Computed values

HSE gives the (010) surface of CsAsH [C2/m] (5.6 Å film) a calculated energy gap of 1.25 eV.
r²SCAN predicts that titanium replacing vanadium (Ti_V) in magnesium orthovanadate [R-3m] (1/4 substitution) has a substitution energy of 1.05 eV.
GGA-PBEsol gives a neutral zirconium vacancy defect (Vac_Zr) in SrBi2ZrO6 [R3] (supercell size: 40 atoms, reference: pure elements) a formation energy of 11.71 eV.
DFT-LDA gives the (010) MgZn4Se4Te surface [Imm2] (8.2 Å thick layer) an E_vac − E_CBM of 3.82 eV.
r²SCAN gives Ca3Al2Ge4 [C2/m] a heat of formation of -0.57 eV/atom.
GGA-PBEsol predicts that a neutral calcium antisite on the magnesium site (Ca_Mg) in CaMg2Zn9 [C2/m] (supercell size: 36 atoms, reference: pure elements) has a formation energy of -0.29 eV.
PET-OMat-S (machine-learned potential) predicts that the (10-10) Sr2Pt3Zn6 surface [P-62m] (20.0 Å thick layer) has a surface formation energy of 0.74 J m-2.
r²SCAN gives a neutral aluminum vacancy defect (Vac_Al) (next to 4 Al, 4 Ni and 4 Ti) in Ti2TaNi2Al5 [P4/mbm] (supercell of 40 atoms) an electronic DOS in a window of about ±0.4 eV centered on the Fermi energy of 0.575 states/eV per atom.
PBEsol+DMFT gives silicon replacing arsenic (Si_As) in Cu3As2O8 [P-1] (1/4 substitution) (remark: not the ground state) a largest long-lived d-shell local moment in the paramagnetic state of 0.927 Bohr magnetons and a max. d-shell μ_inst of 0.982 Bohr magnetons.
r²SCAN predicts that La3Ir3Ga2 [P21/m] has an electronic DOS in a window of about ±0.4 eV centered on the Fermi energy of 0.611 states/eV per atom.
HSE predicts that the (001) surface of Na3ScF6 [P21/c] (12.2 Å film) has an E_vac − E_CBM of 0.85 eV.
r²SCAN gives neutral interstitial boron (B_i) in V5Pd7 [C2/m] (supercell of 36 atoms) (remark: doubtful) an electronic DOS in a window of about ±0.4 eV centered on the Fermi energy of 0.807 states/eV per atom, a spin polarization near the Fermi level of 1.24 %, a total magnetic moment per cell of 3.727 Bohr magnetons and a max. atomic spin moment m_s of 1.637 Bohr magnetons.
MACE-MPA-0 (machine-learned potential) gives SnPbGe6Se6Te2 [Pm] a volume per atom of 26.1 A^3/atom.
PET-OMat-S (machine-learned potential) predicts that a neutral nickel vacancy defect (Vac_Ni) (site 1 of 5) in TaNi14Ga [P4/mmm] (supercell size: 32 atoms, reference: pure elements) has a formation energy of 1.50 eV.
revTPSS predicts that hafnium replacing zirconium (Hf_Zr) in ZrPdTe4 [P-3m1] (1/4 substitution) has an electronic DOS in a window of about ±0.4 eV centered on the Fermi energy of 0.442 states/eV per atom.
r²SCAN gives zinc replacing indium (Zn_In) in In2SnTe [I-42d] (1/16 substitution) a substitution energy of 0.58 eV.
TASK gives arsenic replacing polonium (As_Po) in Ba2CdPoO6 [Fm-3m] (1/4 substitution) a total magnetic moment per cell of 0.991 Bohr magnetons and a max. atomic spin moment m_s of 0.152 Bohr magnetons.
HSE gives the (001) Cu2HfS2Se surface [C2/m] (6.6 Å thick layer) a calculated minimum direct band gap of 1.529 eV.
HSE predicts that the (100) CsNaPtAs2 surface [Cmcm] (10.2 Å thick layer) has an ionisation energy of 2.47 eV.
rev-vdW-DF2 predicts that a neutral germanium interstitial (Ge_i) in SnGeSi4 [P-3m1] (supercell size: 36 atoms, reference: pure elements) (remark: doubtful: it includes the strain energy of another functional's geometry) has a formation energy of 3.01 eV.
rev-vdW-DF2 predicts that a neutral hafnium vacancy defect (Vac_Hf) (site 2 of 3) in Hf3ZrSe7Te [P3m1] (supercell of 36 atoms) has an electronic DOS in a window of about ±0.4 eV centered on the Fermi energy of 0.362 states/eV per atom.
r²SCAN+rVV10+SOC gives the (101) surface of Pt5Al [P4/mmm] (10.8 Å film) an electronic DOS in a window of about ±0.2 eV centered on the Fermi energy of 0.833 states/eV per atom.
r²SCAN gives the (11-20) Rb2LiIrH6 surface [P-3m1] (11.8 Å thick layer) a calculated minimum direct band gap of 2.840 eV.
DFT-LDA gives the (110) surface of MgZr3Ti2 [P4/mmm] (4.3 Å film) (remark: doubtful: it includes the strain energy of another functional's geometry) a surface formation energy of 1.67 J m-2.